Simulation summary

[DFT-PBEsol] NiTlS (C2/m, #12): density of states within about 0.2 eV of the Fermi energy = 0.338 states/eV per atom, Voigt–Reuss–Hill shear modulus = 7.72 GPa, VRH Young's modulus = 21.74 GPa, Poisson's ratio ν_H in the Hill approximation = 0.408, polycrystalline longitudinal sound velocity = 2.441 km/s, polycrystalline shear wave velocity = 0.964 km/s
[OFR2] Cu2PbSe2Te (Imm2, #44): density of states within about 0.2 eV of the Fermi energy = 0.641 states/eV per atom